compound & space group & theory & electron occupation of the 6p subshell per bismuth atom & occupied Bi 6p band center relative to the Fermi level [eV] \\
\hline
monoclinic Zr4CoBi & P21/m & r2SCAN & 3.7 & -3.30 \\